Calculated properties

With PET-MAD-S 1.6 (machine-learned potential), we obtain for hexagonal Sr<sub>2</sub>PtCuAs<sub>2</sub> in P-6m2, No. 187 an enthalpy of formation of -1.05 eV/atom.

Calculations on Sc3VO4Cl4 in Fmm2 with HSE06+D3(BJ) yield a wavenumber of the lowest-lying optical phonon at the Brillouin zone centre (negative if imaginary) of 80.77 cm^-1.

With r2SCAN, we obtain for rhombohedral In<sub>2</sub>Al<sub>5</sub>As<sub>4</sub>Bi<sub>3</sub> in R3m, No. 160 ([1-100] axis strained uniaxially by +0.8%) a ⟨ε<sub>⊥</sub>⟩ of -0.200 %.

Calculations on NiWO4 in P2/c (+1.5% biaxial strain in the (100) plane) with r2SCAN (remark: not the ground state) yield a computed E<sub>gap</sub> of 1.71 eV. In experiments on unstrained NiWO4 (wolframite, P2/c), the band gap is 2.97 eV.